DFT results

PET-OMat-S (machine-learned potential) run on Pt-Zn-Ga compound Pt2ZnGa2 [P4/mbm, no. 127], (100) face, 13.9 Å thin film finished: surface formation energy = 1.24 J/m²
HSE06 hybrid DFT run on Ta-Nb-Pt compound Ta5Nb4Pt [P4/mmm, no. 123], (110) face, 9.3 Å thin film (remark: doubtful: it includes the strain energy of another functional's geometry) finished: surface formation energy = 2.42 J/m²
WC run on barium palladium indium germanide (BaPd2InGe) [P4/nmm, no. 129], (100) face, 9.0 Å thin film (remark: doubtful: it includes the strain energy of another functional's geometry) finished: surface formation energy = 0.84 J/m²
PET-OMAD-S (machine-learned potential) run on Ba-Mg-Ag-Zn compound BaMg2Ag4Zn [R-3m, no. 166], (11-20) face, 4.6 Å thin film finished: surface formation energy = 0.71 J/m²